DFT results

bare β-Si3N4 (0001) surface, N atom (in C10H29N5Ta; bonded to 2 C and Ta; N-C 1.45 to 1.46 Å, N-Ta 1.99 Å) of reacted Ta(NMe2)5 (split into C8H23N4Ta (on N and Si), H (on N) and C2H6N (on Si)), coverage 0.67 per nm² / PBEsol ΔSCF on r2SCAN+rVV10 geometries (remark: its lab check passed, but had no case like this; the surface is metastable, as it has a lower form; other products may be lower) / core-level N 1s binding energy (from the vacuum level of the adsorbate-free surface, calibrated to one measured line) 404.58 eV / core-level N 1s binding-energy shift (relative to the substrate's own line) 1.77 eV